First-principles data

We ran r2SCAN+rVV10//rev-vdW-DF2 on the reaction Ni(CH2CHCH2)Cp(g) + 3 CH3CH2OH(g) → Ni(s) + 8/3 CH3CHCH2(g) + 3 CH3CHO(g) (remark: this method missed its lab check, putting depositions too far uphill) and found that its electronic reaction energy is 0.63 eV, its reaction free energy with each gas at 1 bar (200 °C) is -1.23 eV, its reaction free energy with each gas at 1 bar (300 °C) is -1.57 eV and its reaction free energy with each gas at 1 bar (400 °C) is -1.89 eV.
When the reaction Mo((CH3)3CN)2Cl2(g) + 3/2 CH3OH(g) → Mo(s) + 2 CH3C(CH3)NH(g) + 3/2 CO(g) + 2 CH4(g) + 2 HCl(g) is calculated with rev-vdW-DF2 (remark: this method missed its lab check, putting depositions too far uphill), the electronic reaction energy is 3.29 eV, the reaction free energy with each gas at 1 bar (200 °C) is -0.76 eV, the reaction free energy with each gas at 1 bar (300 °C) is -1.50 eV and the reaction free energy with each gas at 1 bar (400 °C) is -2.22 eV.